Calculated properties

When Ni3Mo2O6 (nickel molybdenum oxide) (No. 12) is calculated with r2SCAN+U, the net moment is 0.00 μB/atom.
When NaSc2S3 (P-3m1) is calculated with r2SCAN+rVV10, the net moment is 0.00 μB/atom.
When CoCr(BO3)2 (R-3) is calculated with r2SCAN+U, the net moment is 0.00 μB/atom.
We ran DFT-r2SCAN on Tm5Pb2Ge2 (Cmce) (remark: 4f moments left out) and found that its net moment is 0.00 μB/atom.
We ran DFT-r2SCAN on HfOBr2 (No. 71) and found that its net moment is 0.00 μB/atom.
When Ag3IO6 (No. 12) is calculated with DFT-r2SCAN, the net moment is 0.00 μB/atom.
We ran DFT-r2SCAN on intermetallic Ni7Pd (No. 225) and found that its net moment is 0.70 μB/atom.
When TiSiTe (No. 129) is calculated with optB86b-vdW, the net moment is 0.00 μB/atom.
We ran DFT-r2SCAN on intermetallic YRh3Ga2 (No. 74) and found that its net moment is 0.00 μB/atom.
We ran DFT-r2SCAN on LuCoTe (lutetium cobalt telluride) (No. 216) and found that its net moment is 0.00 μB/atom.
When TlNbSe3 (thallium niobium selenide) (No. 19) is calculated with r2SCAN+rVV10, the net moment is 0.00 μB/atom.
We ran DFT-HSE06 on beryllium silicon nitride (No. 92) and found that its net moment is 0.00 μB/atom.
We ran vdW-DF-cx on Pb2S3 (lead sulfide) (No. 166) and found that its net moment is 0.00 μB/atom.
We ran DFT-r2SCAN on DyNi4B (dysprosium nickel boride) (No. 191) (remark: 4f moments left out) and found that its net moment is 0.00 μB/atom. As measured, DyNi4B (P6/mmm) has a saturation moment per atom of 1.25 μB.
When Ti5Ga2C3 (titanium gallium carbide) (No. 166) is calculated with DFT-r2SCAN, the net moment is 0.00 μB/atom.
We ran DFT-r2SCAN on Au3Hg (Pmma) and found that its net moment is 0.00 μB/atom.
When BSCl (No. 186) is calculated with HSE06+D3, the net moment is 0.00 μB/atom.
We ran r2SCANh on ScSbS3 (Pna21) and found that its net moment is 0.00 μB/atom.
When K8ScS4 (potassium scandium sulfide) (No. 216) is calculated with r2SCAN+rVV10 (remark: the magnetic order is undecided), the net moment is 0.07 μB/atom.
We ran DFT-r2SCAN on Li5Cu2Si2 (lithium copper silicide) (No. 164) and found that its net moment is 0.00 μB/atom.
When DyTa3S6 (dysprosium tantalum sulfide) (No. 182) is calculated with DFT-r2SCAN (remark: 4f moments left out), the net moment is 0.00 μB/atom.
We ran r2SCAN+rVV10 on Cs10Hf5O2F30 (No. 12) and found that its net moment is 0.00 μB/atom.
When PtGeS (Pmn21) is calculated with r2SCAN+rVV10, the net moment is 0.00 μB/atom.
We ran r2SCAN+rVV10 on Sr7Bi3O2 (strontium bismuth oxide) (No. 139) and found that its net moment is 0.00 μB/atom.